| Formula | System | Theory | Remark | Result |
|---|---|---|---|---|
| Al(N(CH₃)₃)* → Al* + N(CH₃)₃* on the Ru(0001) surface | - | optB88-vdW//rev-vdW-DF2 | this method puts whole depositions too far uphill | ΔE_rxn (species adsorbed separately) 0.30 eV |
| elementary step N₂H₄* + * → NH₂NH* + H* on W(110) | - | optB88-vdW//rev-vdW-DF2 | not checked against measurements | ΔE_rxn (species adsorbed separately) -1.30 eV |
| amorphous SiO2 with 4.1 OH per nm² | reaction O-H* + Zr(NMe2)4 → O-Zr(NMe2)3* + HNMe2 (Zr(NMe2)4 = tetrakis(dimethylamido)zirconium) at a full inhibitor layer of (dimethylamino)trimethylsilane (bound by SiMe3(NMe2) + H* → SiC3H9* + C2H7N; 2.8 per nm²), less one molecule per cell,, 1.45 nm² cell | HSE06-D3(BJ)//r²SCAN+rVV10 | not checked against measurements; one patch of a glass that a learned potential made; the slab has a lower form | ΔE_rxn (separated reactants → adsorbed products) -1.84 eV; overall energy change of reaction from isolated reactants to isolated products -1.04 eV |
| the reaction CH2C* + O* → CHC* + OH* on Mo(321) | - | optB88-vdW//rev-vdW-DF2 | not checked against measurements | ΔE_rxn (species adsorbed separately) 0.08 eV |
| reaction Ir(cod)(Cp)* + O* → Ir(cyclo[CCH2CH2CHCHCH2CH2CH])(Cp)* + OH* on Ir(111) | cod: 1,5-cyclooctadiene | RPBE//rev-vdW-DF2 | this method puts whole depositions too far uphill | ΔE_rxn (species adsorbed separately) -1.22 eV |
| Si0.5Ge0.5(100), with OH on each dimer's Si and H on its Ge, on alternate sides of the row | reaction OH* + BuSH → SBu* + H2O (BuSH = butanethiol), slab cell with a surface area of 1.22 nm² | HSE06-D3(BJ)//r²SCAN+rVV10 | not checked against measurements; one random arrangement of the alloy | ΔE_rxn (separated reactants → adsorbed products) -0.66 eV; overall energy change of reaction from isolated reactants to isolated products -0.21 eV; overall reaction energy, separated reactants to separated products (annealed surface) -0.34 eV; by-product desorption energy 0.45 eV |
| the reaction WF5* → WF4* + F* on Si-terminated tetragonal WSi2(112) | - | r²SCAN+rVV10//rev-vdW-DF2 | this method puts whole depositions too far uphill | ΔE_rxn (species adsorbed separately) -0.75 eV |